When Sn2CuAg5 [Pmm2, orthorhombic] is calculated with DFT-PBE (remark: doubtful: it includes the strain energy of another functional's geometry), the formation energy is 0.04 eV atom⁻¹.

We ran r²SCAN+rVV10 on PbSn2Si [R3m, rhombohedral] and found that its formation energy is 0.24 eV atom⁻¹.